crystal  space group  theory  lowest ω_opt(Γ) (< 0 if imaginary) [cm-1]  average lattice thermal conductivity at 300 K [W m⁻¹ K⁻¹]  κ_L (⊥ c, 300 K) [W m⁻¹ K⁻¹]  phonon thermal conductivity along the c-axis at 300 K [W m⁻¹ K⁻¹]  lattice thermal conductivity (κ_xx + κ_yy + κ_zz)/3 at 300 K with one isotope per element [W m⁻¹ K⁻¹]
Mg2HgZn2Se5  R3m, No. 160  PET-OMat-S (machine-learned potential)  20.02  2.427  3.264  0.752  2.503